Computed values

amorphous InGaZnO4 of low density (5.24 g/cm³), In atom (bonded to 5 O; 3.37 Å from the defect) at an O vacancy holding two H (charge +2; as one H on metal and a hydroxyl; the missing O was bonded to 2 In and 2 Zn; nearest metals In at 2.0 Å, In at 2.2 Å, Zn at 2.2 Å, Zn at 2.3 Å and Ga at 3.4 Å)
functional: r²SCAN
remark: not checked against measurements; a learned potential made the glass; without the cell's charged background, about 0.2 eV higher per unit of positive charge; with the core hole its sign may differ
In 1s binding energy shift in the initial-state approximation, relative to the In mean in the pristine film: 0.33 eV
initial-state ΔBE(In 1s) vs. the same atom without the defect: 0.06 eV